r2SCAN+rVV10 predicts that NaRaTaSe4 (P21/m) has a formation energy of -1.4 eV/atom.